Computed values

AgZnGaTe3 (silver zinc gallium telluride) [Cm, No. 8] by ensemble Monte Carlo (on r2SCAN's valleys corrected by HSE06) -> drop in electron drift velocity from its peak to its value at twice the peak field 11 %, peak electron drift velocity 1.07 10⁷ cm/s, field required for 90% of maximum electron velocity 6.8 kV/cm, Monte Carlo electron mobility along the field 2300 cm²/(V s), average electron energy at 20 kV/cm 0.229 eV, average electron transit velocity for the first 50 nm traveled in a 20 kV/cm field 1.71 10⁷ cm/s
Cd2Sn2AsP3 [C2, No. 5] by ensemble Monte Carlo (on r2SCAN's valleys corrected by HSE06) -> drop in electron drift velocity from its peak to its value at twice the peak field 30 %, peak electron drift velocity 2.60 10⁷ cm/s, field required for 90% of maximum electron velocity 4.5 kV/cm, Monte Carlo electron mobility along the field 8600 cm²/(V s), electric field at peak electron drift velocity 6.4 kV/cm, average electron energy at 100 kV/cm 0.891 eV
InSnS3 (indium tin sulfide) [P-31m, No. 162] by ensemble Monte Carlo (on r2SCAN's valleys corrected by HSE06) (remark: with the atoms held under strain) -> drop in electron drift velocity from its peak to its value at twice the peak field 33 %, peak electron drift velocity 1.664 10⁷ cm/s, field required for 90% of maximum electron velocity 37 kV/cm, Monte Carlo electron mobility along the field 490 cm²/(V s), electric field at peak electron drift velocity 50 kV/cm, average electron energy at 100 kV/cm 0.623 eV
Al2SbAs [P-4m2] by ensemble Monte Carlo (on r2SCAN's valleys corrected by HSE06) -> drop in electron drift velocity from its peak to its value at twice the peak field 13 %, peak electron drift velocity 1.56 10⁷ cm/s, field required for 90% of maximum electron velocity 14 kV/cm, Monte Carlo electron mobility along the field 2100 cm²/(V s), average electron energy at 100 kV/cm 0.536 eV, average electron transit velocity for the first 50 nm traveled in a 100 kV/cm field 2.48 10⁷ cm/s
AgCd2AlTe4 (silver cadmium aluminum telluride) [I-42m, No. 121] by ensemble Monte Carlo (on r2SCAN's valleys corrected by HSE06) -> drop in electron drift velocity from its peak to its value at twice the peak field 25 %, peak electron drift velocity 1.44 10⁷ cm/s, average electron transit velocity for the first 50 nm traveled in a 100 kV/cm field 3.65 10⁷ cm/s, drift velocity of electrons in an electric field of 100 kV/cm 0.63 10⁷ cm/s
pyrite-type ZnSe2 by ensemble Monte Carlo (on r2SCAN's valleys corrected by HSE06) (remark: with couplings borrowed from higher states) -> drop in electron drift velocity from its peak to its value at twice the peak field 6 %, peak electron drift velocity 0.47 10⁷ cm/s, field required for 90% of maximum electron velocity 150 kV/cm, Monte Carlo electron mobility along the field 54 cm²/(V s), average electron energy at 100 kV/cm 0.062 eV, average electron transit velocity for the first 50 nm traveled in a 100 kV/cm field 0.35 10⁷ cm/s
PbBiO2I [I4mm] by ensemble Monte Carlo (on r2SCAN's valleys corrected by HSE06) -> drop in electron drift velocity from its peak to its value at twice the peak field 27 %, peak electron drift velocity 1.38 10⁷ cm/s, field required for 90% of maximum electron velocity 190 kV/cm, Monte Carlo electron mobility along the field 100 cm²/(V s), electric field at peak electron drift velocity 260 kV/cm, average electron energy at 100 kV/cm 0.057 eV
LiSiS2 [P2/m] by ensemble Monte Carlo (on r2SCAN's valleys corrected by HSE06) (remark: with couplings borrowed from higher states) -> drop in electron drift velocity from its peak to its value at twice the peak field 14 %, peak electron drift velocity 2.11 10⁷ cm/s, field required for 90% of maximum electron velocity 200 kV/cm, Monte Carlo electron mobility along the field 220 cm²/(V s), average electron energy at 100 kV/cm 0.059 eV, average electron transit velocity for the first 50 nm traveled in a 100 kV/cm field 1.313 10⁷ cm/s